First-principles data

compound & system & theory & remark & result \\
\hline
amorphous In-Ga-Zn oxide (In:Ga:Zn = 2:1:2) & O atom (of those within 4 Å) whose 1s level changes most at an O vacancy holding one H (charge -1; with two electrons trapped on metals) & LAK on r2SCAN geometries & such values missed their lab check; a learned potential made the glass; most sites may ionize in a larger cell; some sites aren't minima in HSE06; some sites include a lasting rearrangement of the glass; most sites are probably less stable than at charge +1 & site-averaged magnitude of C_Q for ¹⁷O coordinated to 1 In and 2 Zn (3 sites) 3.29 MHz; site-averaged magnitude of C_Q for ¹⁷O coordinated to 1 In and 3 Zn (3 sites) 2.82 MHz \\
c-boron nitride & migration of the Ti(B)–v(B) pair, path: the lowest for long-range travel, charge -2 & r2SCAN meta-GGA & not checked against measurements & migration barrier at a hydrostatic volumetric strain of -1.5% 4.970 eV; migration barrier at a hydrostatic volumetric strain of +1.5% 4.891 eV; migration energy at -2% biaxial strain in the (001) plane for the most favorable orientation 4.941 eV; migration energy at +2% biaxial strain in the (001) plane for the most favorable orientation 4.734 eV; diffusion barrier for the most favourable orientation under uniaxial [110] loading, strain -1% 4.950 eV; diffusion barrier for the most favourable orientation under uniaxial [110] loading, strain +1% 4.835 eV \\
bare β-Ga2O3(010) & band of the antisymmetric Si-C stretch of CH3 bonded to Si (mixed with the rock of CH3 bonded to Si; one mode per cell) at the reacting site after the step SiMe3(NMe2) → SiMe3* + NMe2*, 1.4 nm² cell & r2SCAN+rVV10 & such values missed their lab check in r2SCAN+rVV10; the product may have lower forms & band position (harmonic approximation) 681 1/cm; harmonic wavenumber after deuteration (H → D) 569 1/cm \\
aluminum nitride & Zn(Al) center, charge +1, spin 1, about Cs symmetry, nucleus: Al with 4 N at 1.87 to 1.93 Å, 1.93 Å from the atom with the most spin & r2SCAN on HSE06 geometries & the isotropic part lacks core polarization & ²⁷Al isotropic hyperfine coupling constant -9.31 MHz; b(²⁷Al) = (A_∥ − A_iso)/2 0.65 MHz \\
reduced-density amorphous InGaZnO4 (ρ = 5.53 g cm⁻³) & O atom (bonded to 2 In and 1 Ga; 3.16 Å from the defect) at two interstitial H from a split H2 (charge 0; as one H on metal and a hydroxyl; the metals nearest to either H are Zn at 1.6 Å, Ga at 2.4 Å, Zn at 2.5 Å, Ga at 2.6 Å and Zn at 2.7 Å) & LAK on r2SCAN geometries & such values missed their lab check; a learned potential made the glass & C_Q (e²qQ/h) of ¹⁷O 4.88 MHz \\
the reaction cyclo[CH2CH2CH2CHCH]* → cyclo[CH2CH2CHCHCH]* + H* on Si/Ti-terminated Ti5Si3(0001) & - & optB88-vdW//rev-vdW-DF2 & not checked against measurements; the program warned about an electronic state & surface reaction energy ΔE, each adsorbate in its own cell -0.78 eV \\
aqueous Si(SiH3)2(OH)-GeH3 + OH⁻ reaction (Si–Ge cleavage, SiGe cluster model) & 3 extra explicit H2O, [etchant] = 1 M, associative pathway & PBE0-D3(BJ)/SMD//B3LYP-D4 & this method missed its lab check; ωB97M-V's barriers for Ge and SiGe are far above those from measured etch rates & Gibbs energy of activation at 25 °C taken as the largest increase from the reactants or any preceding minimum 56.1 kJ/mol; log10 k (Eyring, per bond, k in s⁻¹, 25 °C, 1 M etchant) 3.0 \\
α-cristobalite SiO2(101) surface with 4.9 single silanol groups/nm² & reaction O-AlMe2* + H2O2 → O-AlMe(OOH)* + CH4 (co-reactant's ligand exchange; following O-H* + AlMe3 → O-AlMe2* + CH4; the grafted Al is bonded to one O and one OH of the surface), 1.63 nm² surface cell & HSE06-D3(BJ)//r2SCAN+rVV10 with a CCSD(T) cluster correction & r2SCAN+rVV10 missed its lab check on barriers & reaction barrier with respect to the adsorbed initial state 1.06 eV; TS energy relative to isolated reactants 0.28 eV; E(TS) − E(adsorbed products) 1.36 eV \\